Calculated properties

formula & space group & case & theory & remark & isotropic hyperfine parameter a(⁹³Nb) [MHz] \\
\hline
GaP (gallium monophosphide) & - & Nb$_{\mathrm{Ga}}$, charge +1, spin 1/2, about D2d symmetry, nucleus: Nb with 4 P at 2.42 Å, part of the defect and with the most spin & HSE06 hybrid DFT & transition-metal guests' couplings missed their lab check; much of the isotropic part may be the PAW potential's error; the PAW potential put a test molecule's isotropic part far off; the orbital term is left out, and may be large & -83.7 \\
monoclinic HfO2 & P21/c & C on O's site next to Nb on Hf's site, charge +2, spin 1/2, on the O site with 3 Hf at a mean 2.08 Å, about C1 symmetry, nucleus: Nb with 6 O at 1.99 to 2.19 Å and 1 C at 2.02 Å, part of the defect, 2.02 Å from the atom with the most spin & HSE06 hybrid DFT & transition-metal guests' couplings missed their lab check; much of the isotropic part may be the PAW potential's error; the PAW potential put a test molecule's isotropic part far off; the orbital term is left out, and may be large & 13.1 \\
cubic diamond (carbon) & - & Nb$_{\mathrm{C}}$, charge 0, spin 1/2, about D2d symmetry, nucleus: Nb with 12 C at 1.89 to 2.59 Å, part of the defect and with the most spin & r2SCAN on HSE06 geometries & transition-metal guests' couplings missed their lab check; much of the isotropic part may be the PAW potential's error; the PAW potential put a test molecule's isotropic part far off; the orbital term is left out, and may be large; in a test radical the isotropic part was over 25% off the all-electron value & -155 \\
monoclinic zirconium(IV) oxide & - & F$_{\mathrm{O}}$-Nb$_{\mathrm{Zr}}$, charge +1, spin 1/2, on the O site with 3 Zr at a mean 2.09 Å, about C1 symmetry, nucleus: Nb with 6 O at 1.99 to 2.22 Å and 1 F at 2.23 Å, part of the defect and with the most spin & HSE06 hybrid DFT & transition-metal guests' couplings missed their lab check; much of the isotropic part may be the PAW potential's error; the PAW potential put a test molecule's isotropic part far off; the orbital term is left out, and may be large & -282 \\